{"compound": "an O vacancy with added H near the interface of amorphous HfO2 on amorphous In3GaZn2O8", "system": "0.5 Å into the amorphous In3GaZn2O8 from interface 1", "method": "r2SCAN meta-GGA", "remark": "one site in one model; the passivant doesn't stay bonded at the defect; the same calculation in HSE06 missed its lab check", "ε(+3/+1) − E_VBM, a-In3GaZn2O8 [eV]": 0.73}
{"compound": "defect complex of W_In and H near the interface of amorphous Al2O3 on amorphous In3GaZn2O8", "system": "0.3 Å into the amorphous In3GaZn2O8 from interface 1", "method": "r2SCAN meta-GGA", "remark": "one site in one model; one charge is only metastable; the glass itself may hold the carrier; the same calculation in HSE06 missed its lab check", "ε(+4/+3) − E_VBM, a-In3GaZn2O8 [eV]": 1.80, "ε(+4/+2) − E_VBM, a-In3GaZn2O8 [eV]": 1.53, "ε(+3/+2) − E_VBM, a-In3GaZn2O8 [eV]": 1.25}